Simulation summary

r²SCAN predicts that Mn4FeCo3 [Immm, no. 71] has a compression modulus of 150 GPa.
r2SCAN+rVV10 gives SiSeS [P21/c, no. 14] a compression modulus of 19 GPa.